Within r2SCAN+rVV10, the barium calcium zinc phosphide BaCaZnP2 (space group Cmc21, orthorhombic) (at a temperature of 300 K) is found to have a force from third-order IFCs as % of that from second-order IFCs at classical thermal displacements of 18, a percentage contribution of four-phonon processes to the scattering of heat-carrying phonons of 5 and a percent of lattice heat conduction due to interband phonon tunneling of 4.
Within r2SCAN meta-GGA, elpasolite Cs2NaBiF6 (space group Fm-3m, cubic) is found to have a F_vib including zero-point energy at 50 K of 28 meV/atom, a F_vib including zero-point energy at 100 K of 22 meV/atom, a F_vib including zero-point energy at 200 K of -2 meV/atom, a F_vib including zero-point energy at 298 K of -36 meV/atom, a F_vib including zero-point energy at 600 K of -186 meV/atom and a F_vib including zero-point energy at 1000 K of -443 meV/atom.